amorphous oxide of In and Zn in the atomic ratio 1:1, Zn atom (bonded to 4 O; 3.99 Å from the defect) at an O vacancy (charge +2; the missing O was bonded to 4 In; nearest metals In at 2.6 Å, In at 2.7 Å, In at 2.7 Å, In at 2.8 Å and Zn at 3.4 Å) by r2SCAN meta-GGA (remark: such values missed their lab check; a learned potential made the glass; includes a lasting rearrangement of the glass; the sign means little, as η is near 1) => C_Q(⁶⁷Zn) 19.1 MHz, quadrupole asymmetry parameter η 0.92
vacuum-separated Hf₀.₅Zr₀.₅O₂ (100) slab containing 6 cation planes and constructed from the antipolar orthorhombic structure (space group Pbca), 2 peroxo-type O adatom(s) per 27 Å² surface cell on each side, layer-by-layer Hf/Zr ordering, indices of the 10.0 × 5.2 × 5.1 Å bulk cell by r2SCAN+rVV10 (remark: not checked against measurements) => interlayer spacing between cation layers 1 and 2 (numbered from the surface, averaged over both faces) 2.354 Å, interlayer spacing between cation layers 2 and 3 (numbered from the surface, averaged over both faces) 2.698 Å, interlayer spacing between cation layers 3 and 4 (numbered from the surface, averaged over both faces) 2.319 Å